Calculated properties

monoclinic hafnium(IV) oxide (P2₁/c, monoclinic), F_{O}–v_{O} pair, charge 0, spin 1/2, on the O site with 4 Hf at a mean 2.20 Å and the O site with 3 Hf at a mean 2.08 Å, about C1 symmetry, nucleus: Hf with 7 O at 2.04 to 2.27 Å, 3.57 Å from the atom with the most spin by hybrid DFT (HSE06) -> net spin on the atom (in its Voronoi cell) 0.007 electrons, net d spin on the atom (in its PAW sphere) 0.007 electrons
V_O in W(110)/a-HfO₂/W(110), at interface 1, 1.2 Å away from the last atomic plane of the electrode, bonded to 1×Hf and 3×W, 8.8×10¹³ cm⁻² by DFT (r2SCAN) (remark: one site in one model) -> number of Bader electrons that the electrode gains from the defect 1.02, shortest distance across the vacancy, W-W 2.72 Å
P₂Sc₃ (Pnma, orthorhombic), r2SCAN-relaxed structure, b < a < c by HSE06 + Boltzmann transport with a constant mean free path (remark: the same calculation in r2SCAN missed its lab check; the mean Hall coefficient's sign depends on the scattering that is assumed; so anisotropic that a polycrystal's value can lie far from the mean) -> ordinary weak-field Hall coefficient at 295 K (negative if electron-like) (field along a) -3.61 ×10⁻¹⁰ m³/C, ordinary weak-field Hall coefficient at 295 K (negative if electron-like) (field along b) -5.41 ×10⁻¹⁰ m³/C, ordinary weak-field Hall coefficient at 295 K (negative if electron-like) (field along c) -3.22 ×10⁻¹⁰ m³/C, ordinary weak-field Hall coefficient at 295 K (negative if electron-like) (averaged over directions) -4.08 ×10⁻¹⁰ m³/C
gaseous RhI4, name: rhodium tetraiodide by ωB97X-D3(BJ) -> shortest Rh-I distance (center to ligand) 2.455 Å, longest Rh-I distance (center to ligand) 2.492 Å, smallest I-Rh-I angle 96 degrees, largest I-Rh-I angle 144 degrees